Calculated properties

Pd4AuAgSn4 in Pm, no. 6 by MACE-MPA-0 (machine-learned potential) -> G_VRH 22.52 GPa, Young's modulus E in the Hill approximation 62.35 GPa, Poisson's ratio (Hill) 0.384, polycrystalline longitudinal elastic wave velocity v_l 3.467 km/s, transverse sound velocity v_t of the polycrystalline aggregate 1.503 km/s, elastic Debye temperature θ_D 186.0 K
Bi2Ge2O7 in Fd-3m, no. 227, +2.4% uniaxial strain along [001], other dimensions held by hybrid DFT (HSE06) -> calculated E_gap 3.6 eV
K2MnCl4Br2 in I4/mmm, -1.2% uniaxial strain along [001] by DFT (LDA) (remark: doubtful) -> harmonic mean of the directional hole effective masses 1.139 m_e
BaPtCdGa2 in I-4m2, no. 119, -1.5% uniaxial strain along [110] by DFT (r2SCAN) -> density of states N(E) averaged over approximately E_F ± 0.2 eV 0.617 states/eV per atom, strain energy 0.546 meV atom⁻¹, uniaxial tensile stress (negative in compression) -0.594 GPa